DFT results

When Nb3Al5 (Cmmm) is calculated with DFT-PBEsol, the lowest ω_opt(Γ) (< 0 if imaginary) is 130.4 cm-1, the electron-phonon coupling constant λ is 0.263 and the electron mean free path at 300 K is 9.809 nm.
We ran DFT-r2SCAN on Ga3B2Sb5 (R3m) and found that its density is 5.715 g/cm^3, its mean nearest-neighbor separation is 2.442 Å, its lattice parameter a is 4.088 Å, its unit-cell edge length c is 50.57 Å and its average distance from the Sb site to its first coordination shell is 2.506 Å.